Computed values

orthorhombic BaFeN$_2$ (Cmce, #64) was studied in r2SCAN, where its magnetic moment equals 0.0 μ_B/atom. Within r2SCAN, orthorhombic CaZn$_2$(O$_2$)(PO$_4$)$_2$ (Pbcn, #60) is found to have a magnetic moment of 0.0 μ_B/atom. Within r2SCAN+rVV10, triclinic C$_{14}$H$_8$Cl$_2$FeN$_5$S$_2$ (P$\bar{1}$, #2) is found to have a magnetic moment of 0.0 μ_B/atom. CaPbVCl6 (P-31c) was studied in r2SCAN+U+rVV10, where its magnetic moment equals 0.0 μ_B/atom.